{"formula": "(2×2)-O_hcp/Ru(0001) at θ_O = 0.25", "case": "N atom (bonded to C and Mo) of intact adsorbed Mo(NtBu)2(NMe2)2, coverage 0.57 per nm²", "xc": "RPBE ΔSCF on r²SCAN+rVV10 geometries", "remark": "not checked against measurements", "core-level N 1s binding-energy shift (relative to N bonded to C and Mo in gaseous Mo(NtBu)2(NMe2)2, after adding the adsorbate-free surface's work function) [eV]": 0.18}
{"formula": "AsH3 adsorbed on the bare (100) facet of Cu", "case": "coverage 0.99 per nm², intact", "xc": "r²SCAN+rVV10", "deformation energy of the surface [eV]": 0.03, "deformation energy of the adsorbate [eV]": 0.04, "interaction energy of the deformed adsorbate and surface [eV]": -0.89, "nonlocal dispersion term of the adsorption energy [eV]": -0.22, "zero-point energy change on adsorption [eV]": 0.04, "highest harmonic wavenumber of the adsorbate [cm-1]": 2199}
{"formula": "α-cristobalite SiO2(101) with 4.9 single silanols per nm²", "case": "reaction O-InMe2* + H2Se → O-InMe(SeH)* + CH4 (co-reactant's ligand exchange; following O-H* + InMe3 → O-InMe2* + CH4; the grafted In is bonded to one O and one OH of the surface), 1.63 nm² cell", "xc": "r²SCAN+rVV10", "remark": "not checked against measurements", "adsorption energy before reaction (negative if bound) [eV]": -0.42, "reaction energy (from the separated reactants to the separated products) [eV]": -1.42, "reaction energy (from the separated reactants to the separated products, at the best site found) [eV]": -1.54, "reaction energy (from the separated reactants to the adsorbed products, before desorption) [eV]": -1.55, "desorption energy of the gaseous product [eV]": 0.13}
{"formula": "the aqueous cleavage of the Si-O bond of Si(OH)2F-OSiH3 (a cluster model of SiO2) by H3PO4", "case": "4 further explicit waters, etchant at 1 mol/L, associative path", "xc": "ωB97M-V/C-PCM//B3LYP-D4", "remark": "this method missed its lab check", "Gibbs energy barrier at 25 °C (largest rise from the reactants or any minimum reached first) [kJ/mol]": 72.4, "log10 of the Eyring rate per bond in s⁻¹ (25 °C, 1 mol/L of etchant)": 0.1}